At₂BaH₂MgO₂ (Cm) was studied in HSE, where its calculated energy gap equals 3.22 eV.
Within r²SCAN, Na₂O₄Pd₃ (Immm) (-2% uniaxial strain along [001]) (remark: without LO-TO splitting) is found to have an ω_max(Γ) of 576 cm-1.
Br₂K₃N₄Na (Cm) (on the lattice of K3NaN4Cl2) was studied in optB88-vdW, where its DOS within ~0.2 eV of EF equals 0.508 states/eV per atom.
Within SCAN+rVV10, BaN₆ (P2₁/m) is found to have a cell volume per atom of 15.8 Å^3/atom.
Within PET-OMat-S+D3(BJ) (machine-learned potential), Cu2SnCl6 (R-3) is found to have a ΔEf of -0.95 eV/atom.
CSi (P4₂/mnm) (+1.6% biaxial strain in the (001) plane) was studied in r²SCAN, where its unit cell dimension a equals 5.372 Å, its lattice constant c equals 3.062 Å, its density equals 3.014 g/cm^3, its mean nearest-neighbor separation equals 1.870 Å, its minimum first-shell distance around Si equals 1.870 Å and its largest Si–ligand distance in the first coordination shell equals 1.927 Å. Experiment gives unstrained CSi (α (6H), P63mc) a density of 3.2 g/cm³.
TaNbCr4 (F-43m) was studied in GGA-PBEsol, where its cell volume per atom equals 13.5 Å^3/atom.
Within r²SCAN, BiGaPTl (Cc) is found to have a density of 7.309 g/cm^3, a mean nearest-neighbor separation of 2.542 Å, a unit cell dimension a of 8.811 Å, a cell parameter along the b axis of 8.790 Å, a lattice constant c of 7.390 Å and a β (conventional cell) of 125.3 deg.